| crystal | symmetry | system | theory | vacuum work function [eV] |
|---|---|---|---|---|
| (101̄1) hexagonal AgAl₃ surface | P6₃/mmc | - | r2SCAN+rVV10 | 4.2 |
| TiCr2 | I4/mmm | (107) surface | DFT (r2SCAN) | 3.8 |
| (331) cubic PtSi₂ surface | Fm3̄m | - | DFT (r2SCAN) | 4.8 |
| Mo3Ge | P4/nmm | (001) surface | DFT (r2SCAN) | 4.5 |
| (211) tetragonal Li₄SrMg₄ surface | I4/mmm | - | DFT (r2SCAN) | 3.0 |
| (202̄1) trigonal Na₂Ag₃MgTe₄ surface | P3̄m1 | - | DFT (r2SCAN) | 5.4 |
| MgCu2Si2 | I4/mmm | (112) surface | DFT-PBEsol | 4.7 |
| (010) orthorhombic Pt₂CuB surface | Immm | - | DFT (r2SCAN) | 5.7 |
| (100) tetragonal Ni₂MnGa surface | I4/mmm | - | DFT (r2SCAN) | 4.5 |
| (112) tetragonal TaRu₄Al₃ surface | P4/mmm | - | DFT (r2SCAN) | 4.7 |
| (101̄0) trigonal Ti₂W surface | P3̄m1 | - | DFT (r2SCAN) | 3.4 |
| (012) sylvanite AgAuTe₄ surface | - | - | r2SCAN+rVV10 | 4.9 |